First-principles data

Formula, System, Theory, Remark, "Zn 2p chemical shift in binding energy, referenced to the average of all Zn sites in the defect-free film [eV]"
non-crystalline InGaZnO4, "Zn atom (neighbours O at 1.98, 2.00 and 2.01 Å; H at 1.65 Å; nearest metal Zn at 2.66 Å; 1.65 Å from the defect) at an O vacancy holding one H (charge +1; as H on metal; the missing O was bonded to 1 Ga and 3 Zn; nearest metals Zn at 1.8 Å, Zn at 1.9 Å, Zn at 2.6 Å, Ga at 3.0 Å and In at 3.4 Å)", LAK ΔSCF on r2SCAN geometries, "not checked against measurements; a learned potential made the glass; without the cell's charged background, about 0.2 eV higher per unit of positive charge", 0.41